{"formula": "pristine Ru(0001) compared to a-SiO2 with a surface OH density of 4.1 per nm²", "case": "initial uptake of tricarbonyl(2,3-dimethylbutadiene)ruthenium after the inhibitor (dimethylamino)trimethylsilane (100 Pa; a layer with a one-molecule gap in each cell wherever it stays), precursor partial pressure 10 Pa", "xc": "transition-state theory on rev-vdW-DF2//r²SCAN+rVV10 (no better than guessing on published processes)", "remark": "this method missed its lab check on sticking probabilities; first steps on ideal surfaces, not a film's selectivity; one patch of a glass that a learned potential made; the limits are for a further step that takes 1 s or no time; the slab has a lower form; this approach missed its lab check on selectivity; uptake on Ru(0001) may be too high; uptake on SiO2 is rough", "log10 uptake-rate ratio, Ru(0001) over SiO2, at 250 °C (lower bound)": 24.0, "upper limit of the common logarithm of the uptake rate on Ru(0001) divided by that on SiO2, 250 °C": 26.3}